aqueous-phase scission of the germanium–oxygen bond in Ge(OH)3-OGe(OH)3 (a molecular model for GeO2) by HCl, 1 M pre-complexed etchant, +3 explicit H2O, associative route
functional: B3LYP-D4/C-PCM
remark: this method missed its lab check
Gibbs energy change at 25 °C on going from the structure at the foot of the ωB97M-V barrier to the one at its top: 11.3 kJ/mol

a-InGaZnO4 obtained at a quenching rate of 270 K ps⁻¹, O atom (bonded to 2 Ga and 2 Zn; 2.52 Å from the defect) at interstitial H (charge -1; as H on metal; nearest metals Ga at 1.7 Å, In at 2.3 Å, Ga at 2.5 Å, Ga at 2.6 Å and Zn at 3.1 Å)
functional: DFT-r2SCAN
remark: such values missed their lab check; a learned potential made the glass; usually not the lowest form at this charge
electric quadrupole coupling constant C_Q of the O-17 nucleus: 3.75 MHz
asymmetry ηQ of the quadrupole coupling tensor: 0.88

V_O defect in the interface region of Al2O3 on Al0.25Ga0.75N(0001), 0.8 Å into the amorphous Al2O3 from interface 1, the Ga face, (0001), of Al0.25Ga0.75N against Al2O3, total charge 0, reaction: the O vacancy + H2 → 2 H on its cations
functional: HISS
remark: one path at one site in one model; an end point may not be fully relaxed; more than one step, with one saddle converged; not checked against measurements
energy of the transition state with respect to the neutral site plus free H2: 1.64 eV

polar orthorhombic (Pca21) Hf0.5Zr0.5O2 with Tb on 12.5% of the cation sites and compensating vacancies on 3.12% of the O sites, stress-free, one quasi-random Hf14Zr14Tb4O62 cell, single domain, axis 1 the long one and 3 along the polarization as counted from fluorite
functional: r2SCAN+rVV10
remark: not checked against measurements; functionals disagree widely
stress-form piezoelectric constant (e33): -0.80 C/m²

aqueous-phase scission of the gallium–oxygen bond in Ga(OH)2(H2O)-OGa(OH)2(H2O) (a molecular model for Ga2O3) by HBr, via initial addition of the incoming ligand to the metal, 1 M etchant as a preformed complex, 3 added explicit waters
functional: ωB97M-V/SMD//B3LYP-D4
remark: this method missed its lab check; the change with temperature is unreliable; the metal has fewer neighbors than in many solids, so may react far more easily than its film; the metal may hold too few waters; ωB97M-V's barriers on metals are below measured ones; forms with a further bridge, which can be much lower, were left out
ΔG‡ at 80 °C (maximum rise in G from the reactants or any prior minimum): 35.0 kJ/mol
log10 of the Eyring rate constant per bond (s⁻¹) at 80 °C and 1 M preassociated etchant: 7.7

wurtzite AlN with Mg and Hf substituting for 12.5% and 12.5% of all cations, respectively, and successively filling neighboring (0001) planes, Al36Mg6Hf6N48 periodic cell, no epitaxial constraint, relaxed lattice, free of domain walls
functional: r2SCAN+rVV10
remark: not checked against measurements
elastic stiffness constant C11: 338 GPa
elastic stiffness constant C12: 122 GPa
elastic stiffness constant C13: 113 GPa
elastic stiffness constant C33: 321 GPa
elastic stiffness constant C44: 80 GPa

the reactant complex of the gas-phase reaction MoH2Cp2 + Si(OH)(OSiH3)3 → MoH(OSi(OSiH3)3)Cp2 + H2, singlet; second reactant: a molecular model of a lone silanol; surface modeled: silica
functional: ωB97X-D3(BJ)
hydrogen–hydrogen distance for the bond formed by the reaction: 1.85 Å
bond order (Mayer) of the H-H bond created by the reaction: 0.03

gas-phase dissociation TiCl2(OEt)⁻ → TiCl(OEt)⁻ + Cl
functional: ωB97M-V//ωB97X-D3(BJ)
remark: not checked against measurements
E_diss at 0 K: 5.12 eV

gaseous C6H5Br, name: bromobenzene
functional: ωB97M-V//ωB97X-D3(BJ)
remark: not checked against measurements
adiabatic electron affinity EA_ad: 0.04 eV
vertical detachment energy (VDE) of the anion: 2.39 eV

gas-phase reaction SnH(NMe2)3 → SnH(NMe2)2 + NMe2
functional: a collision-limit estimate on CCSD(T)//PBE0-D3(BJ)
remark: not checked against measurements
maximum possible log10 k∞ at 200 °C, k∞ in s⁻¹: -7.7
maximum possible log10 k∞ at 300 °C, k∞ in s⁻¹: -2.8
maximum possible log10 k∞ at 400 °C, k∞ in s⁻¹: 0.7

cubic ruthenium aluminide (RuAl) (Pm-3m, cubic), freestanding 0.63 nm (110) film, 3 atomic layers thick, top surface covered by an ordered nitrogen overlayer at 7.9 atoms nm⁻²
functional: PBEsol on rescaled r2SCAN geometries
remark: this method missed its lab check on elements' work functions
average work function of the top and bottom surfaces: 5.27 eV

amorphous In-Ga-Zn oxide (In:Ga:Zn = 1:1:2), O atom (bonded to 1 In, 1 Ga and 1 Zn; to 1 In, 1 Ga and 3 Zn without the defect; 2.89 Å from the defect) at an O vacancy (charge +2; the missing O was bonded to 2 In and 2 Zn; nearest metals Zn at 1.7 Å, In at 2.6 Å, Ga at 3.0 Å, Zn at 3.1 Å and Zn at 3.2 Å)
functional: DFT-r2SCAN
remark: such values missed their lab check; a learned potential made the glass; includes a lasting rearrangement of the glass
electric quadrupole coupling constant C_Q of the O-17 nucleus: 3.66 MHz
asymmetry ηQ of the quadrupole coupling tensor: 0.40